* WS2 (P21/m): PBE formation enthalpy -0.77 eV per atom; vs experiment: WS2 (P63/mmc): formation enthalpy = -62 kcal/mol (298 K)
* FeF3 (R32): PBE+U magnetization M 0.25 Bohr magnetons per atom
* KSeF5 (I4mm): PBE0 calculated VBM–CBM gap 7.62 eV
* AgV3S6 (P31m): r2SCAN average volume per atom 20.1 Å^3/atom